Simulation summary

[PET-OMat-S (machine-learned potential)] ordered W₀.₅Mo₀.₅Si₂ (P2), -1.5% biaxial strain in the (001) plane: volume = 13.3 A^3/atom
[SevenNet-l3i5 (machine-learned potential)] Cs2TaNbO6 (P4/mmm): volume = 14.4 A^3/atom
[DFT-LDA] Ag₃Al (Pmmn): volume = 15.8 A^3/atom
[PET-OMAD-S (machine-learned potential)] CuPt-ordered In₀.₅Ga₀.₅As, +1% biaxial strain in the (0001) plane: volume = 25.9 A^3/atom
[DFT (PBEsol)] ordered GeSe₀.₈₇₅Te₀.₁₂₅ (C2/m): volume = 21.9 A^3/atom
[rev-vdW-DF2] Sn₆SiC₃ (R3m): volume = 20.7 A^3/atom
[PET-OMat-S (machine-learned potential)] O3-sodium cobalt oxide (R3̄m): volume = 9.6 A^3/atom
[rev-vdW-DF2] CdSnO2 (P4mm): volume = 17.4 A^3/atom